Computed values

compound & symmetry & system & method & lowest optical phonon at the zone centre (negative if imaginary) [cm⁻¹] \\
\hline
KVF2Cl2 & P4/mmm & - & HSE03 & 49.88 \\
orthorhombic BrF$_{2}$K$_{3}$ & Immm & +3% uniaxial strain along [100] & SevenNet-0 (machine-learned potential) & 45.65 \\